## V3C (space group Pnma), (010) surface, 9.8 Å film
r2SCAN+rVV10 results
density of states within about 0.2 eV of the Fermi energy: 0.901 states/eV per atom

## AlMnSi (space group #129)
PBEsol+DMFT results
calculated band gap: 0.0 eV

## Ir2Mg (space group #194), (10-10)-oriented surface, 4.5 Å thick film
optPBE-vdW results
E_vac − EF: 4.4 eV

## B2CLaPt2 (space group #139), (100)-oriented surface, 5.8 Å thick film
GGA-PBEsol results
density of states within about 0.2 eV of the Fermi energy: 0.500 states/eV per atom

## MgPbSSe (space group #187)
HSE results
calculated band gap: 1.2 eV

## Ca2Pd3Sb (space group P63/mmc)
GGA-PBEsol results
mean atomic volume: 20 A^3/atom

## IrLa3Pd2Sn3 (space group #189)
PET-OMat-S (machine-learned potential) results
elastic constant C44: 43.24 GPa
ν_VRH: 0.309
speed of sound (longitudinal, polycrystalline): 3.873 km s⁻¹
transverse elastic wave velocity in the polycrystal: 2.035 km s⁻¹
Debye temperature from elastic constants: 234.9 K

## Br6CrCs2Li (space group #164), (10-10)-oriented surface, 12.9 Å thick film
BLYP results
max. atomic spin moment ms: 2.864 Bohr magnetons

## Ca4Ir4Ga2SiGe (space group I4mm)
GAM results
density of states within about 0.4 eV of the Fermi energy: 0.465 states/eV per atom
ΔE_mix vs. P4mm Ca2Ir2GaSi and P4mm Ca2Ir2GaGe: 0.219 meV atom⁻¹

## B4Ni5Pd3 (space group #8)
HSEsol results
calculated band gap: 0.0 eV

## V3Ni (space group Pm-3n), Pb substituting for V, 1 in 24
PET-MAD-S 1.6 (machine-learned potential) results
substitution energy E_sub: 1.8 eV

## BrHOSr (space group #12), sulfur dopant on an oxygen site (S(O)), on 1 of 8 sublattice sites
GGA-PBEsol results
lattice parameter a: 10.89 angstrom
unit-cell parameter b: 4.285 angstrom
lattice parameter c: 7.358 angstrom
mean nearest-neighbor distance dNN of the dopant site: 1.356 angstrom
volumetric strain based on volume per atom: 2.677 %

## MgLa2Co2 (space group P4/mbm)
GGA-PBEsol results
mean atomic volume: 21 A^3/atom

## AgHf2S4 (space group #227)
HSE results
ν_VRH: 0.380

## O3SiZn (space group #30), (010)-oriented surface, 3.6 Å thick film
HSE results
calculated lowest direct bandgap: 4.217 eV

## As2MnSc6, (10-10)-oriented slab, around 12 Å in thickness, indices relative to the ordered structure's axes, outermost Sc exchanged for Hf
r²SCAN results
net magnetic moment μ: 0.0 μB/atom

## AlB6Ga2Mn6 (space group #12)
GGA-PBEsol results
average distance from Al to its 2 nearest neighbors: 2.277 angstrom
average distance from Ga to its 2 nearest neighbors: 2.310 angstrom

## FeSi2 (space group #64), nickel dopant on a silicon site (Ni(Si)) (site 2 of 2), on 1 of 16 sublattice sites
vdW-DF2 results
remark: doubtful: the moment doesn't fit the electron count, so bands are partly filled on this k-mesh
net spin magnetic moment per cell: 1.578 Bohr magnetons
max. atomic spin moment ms: 0.611 Bohr magnetons

## 2H-AsGa, tantalum dopant on a gallium site (Ta(Ga)), on 1 of 24 sublattice sites
HSE results
substitution energy E_sub: 2.4 eV

## MnP-type PdSi (space group Pnma), Ge substituting for Pd, 1 in 16
r2SCAN+SOC results
density of states within about 0.4 eV of the Fermi energy: 0.313 states/eV per atom

## MgN4Nb2Sc (space group #10), neutral scandium-on-magnesium antisite defect (Sc(Mg)), 32-atom host supercell, chemical potentials taken from the elemental phases
HSE results
remark: doubtful: it includes the strain energy of another functional's geometry
formation energy: -2.5 eV

## AlCu2Se2Te (space group #36)
PET-MAD-S 1.6 (machine-learned potential) results
mean atomic volume: 23 A^3/atom

## Ta4Nb5 (space group I4/mmm), (100) surface, 19.7 Å film
r²SCAN results
average nearest-neighbor distance: 2.804 angstrom
slab thickness between the outermost nuclei: 17.82 angstrom
closest atom–atom distance: 2.717 angstrom

## Nb8Rh (space group #139)
TM results
remark: doubtful: it includes the strain energy of another functional's geometry
formation energy per atom: -0.1 eV atom⁻¹

## Fe3Ni5Pt2 (space group #123)
PBEsol+DMFT results
max. long-lived d moment (PM state): 2.397 Bohr magnetons
maximum short-time (τ = 0) d-shell moment: 2.693 Bohr magnetons

## HfSSeTe2Zr (space group #12)
MS-B86bl results
density of states within about 0.4 eV of the Fermi energy: 0.270 states/eV per atom

## CoPdZn2 (space group #123), (110)-oriented surface, 8.2 Å thick film
PBEsol+DMFT results
max. long-lived d moment (PM state): 1.113 Bohr magnetons
maximum short-time (τ = 0) d-shell moment: 1.579 Bohr magnetons
quasi-particle mass in units of the bare band mass: 3.084

## BaMgO2 (space group #129)
r2SCAN+D4 results
remark: doubtful
hole effective mass (harmonic mean over directions): 1.547 m0

## MnNi3 (space group #194), cadmium dopant on a manganese site (Cd(Mn)), on 1 of 6 sublattice sites
r²SCAN results
lattice parameter a: 5.074 angstrom
lattice parameter c: 4.118 angstrom
mean distance between the dopant and its 12 nearest neighbours: 2.586 angstrom
volumetric strain based on volume per atom: 1.993 %

## rock-salt ORa, (110)-oriented surface, 16.0 Å thick film
GGA-PBEsol results
valence band maximum below the vacuum level: 2.5 eV

## B2Nb (space group #164), oxygen dopant on a boron site (O(B)), on 1 of 36 sublattice sites
r²SCAN results
lattice parameter a: 3.124 angstrom
lattice parameter c: 3.302 angstrom
volumetric strain based on volume per atom: 0.904 %

## Cs2Pt3S4 (space group #69), neutral platinum-on-sulfur antisite defect (Pt(S)), 36-atom host supercell, chemical potentials taken from the elemental phases
optB88-vdW results
remark: doubtful: it includes the strain energy of another functional's geometry
formation energy: 2.9 eV